Simulation summary

We ran LC-ωPBE-D3(BJ)/SMD//B3LYP-D4 on the Si-N bond-breaking reaction in wet etching of silicon nitride by aqueous F⁻ (cluster model Si(OH)3-NH2) (associative pathway, 6 additional explicit waters, etchant concentration 1 mol/L) (remark: this method missed its lab check; ωB97M-V's Si-N barriers are far below those from measured etch rates) and found that its Gibbs energy barrier at 25 °C (largest rise from the reactants or any minimum reached first) is 39.0 kJ/mol and its log10 of the Eyring rate per bond in s⁻¹ (25 °C, 1 mol/L of etchant) is 6.0.

We ran DLPNO-CCSD(T)/CBS//B3LYP-D4 plus ωB97M-V/SMD solvation on Si-Ge bond oxidation in an aqueous medium with HO2⁻ as the oxidant (SiGe represented by a Si(GeH3)(OH)2-GeH3 cluster) (1 mol L⁻¹ etchant, stepwise oxidation mechanism, no extra explicit waters) (remark: this method missed its lab check; with so few waters the barrier may be far off; ωB97M-V's barriers for Ge and SiGe are far above those from measured etch rates) and found that its Gibbs energy barrier at 25 °C (largest rise from the reactants or any minimum reached first) is 36.4 kJ/mol and its log10 of the Eyring rate per bond in s⁻¹ (25 °C, 1 mol/L of etchant) is 6.4.

We ran r2SCAN-D4/SMD//B3LYP-D4 on hydrolysis of the Si–N bond in the silicon nitride cluster model Si(NH2)2(OH)-NHSiH3 by water in aqueous solution (in neat water with 6 additional explicit waters, associative route) (remark: this method missed its lab check; ωB97M-V's Si-N barriers are far below those from measured etch rates) and found that its Gibbs energy barrier at 25 °C (largest rise from the reactants or any minimum reached first) is 36.5 kJ/mol and its log10 of the Eyring rate per bond in s⁻¹ (25 °C, in pure water) is 6.4.

We ran LC-ωPBE-D3(BJ)/SMD//B3LYP-D4 on wet-etch cleavage of the Si-C bond of SiF3-CH2NH2 by F⁻ in water (cluster stand-in for an as-deposited or plasma-exposed low-k film) (associative pathway, 3 additional explicit waters, etchant concentration 1 mol/L) (remark: this method missed its lab check) and found that its Gibbs energy barrier at 25 °C (largest rise from the reactants or any minimum reached first) is 127.9 kJ/mol and its log10 of the Eyring rate per bond in s⁻¹ (25 °C, 1 mol/L of etchant) is -9.6.

We ran LC-ωPBE-D3(BJ)/SMD//B3LYP-D4 on the aqueous oxidation of the Si-As bond of SiF3-AsH2 (a cluster model of arsenic-doped silicon) by peracetic acid (1 M etchant, +3 explicit H2O, multi-step oxidation) (remark: this method missed its lab check) and found that its Gibbs energy barrier at 25 °C (largest rise from the reactants or any minimum reached first) is 84.5 kJ/mol and its log10 of the Eyring rate per bond in s⁻¹ (25 °C, 1 mol/L of etchant) is -2.0.

We ran LC-ωPBE-D3(BJ)/SMD//B3LYP-D4 on the aqueous cleavage of the Al-P bond of Al(OH)2(H2O)-PH2 (a cluster model of AlP) by acid hydrolysis with H3O⁺ (3 further explicit waters, etchant at 1 mol/L, hydrolysis) (remark: this method missed its lab check; the metal has fewer neighbors than in many solids, so may react far more easily than its film; the metal may hold too few waters; ωB97M-V's barriers on metals are below measured ones) and found that its Gibbs energy barrier at 25 °C (largest rise from the reactants or any minimum reached first) is 30.8 kJ/mol and its log10 of the Eyring rate per bond in s⁻¹ (25 °C, 1 mol/L of etchant) is 7.4.

We ran LC-ωPBE-D3(BJ)/SMD//B3LYP-D4 on the aqueous oxidation of the Si-Ge bond of SiH2(GeH3)-GeH3 (a cluster model of SiGe) by Cl2 (3 further explicit waters, etchant at 1 mol/L, one-step oxidation) (remark: this method missed its lab check; ωB97M-V's barriers for Ge and SiGe are far above those from measured etch rates) and found that its Gibbs energy barrier at 25 °C (largest rise from the reactants or any minimum reached first) is 120.6 kJ/mol and its log10 of the Eyring rate per bond in s⁻¹ (25 °C, 1 mol/L of etchant) is -8.3.

We ran PBE0-D3(BJ)/SMD//B3LYP-D4 on the wet-etch step in which H3PO4 in water breaks the Ge-O bond of Ge(OH)3-OSiH3 (cluster model of the oxide formed on SiGe) (1 more explicit water molecule(s), etchant 1 M, non-lowest associative channel) (remark: this method missed its lab check) and found that its Gibbs energy barrier at 25 °C (largest rise from the reactants or any minimum reached first) is 42.4 kJ/mol.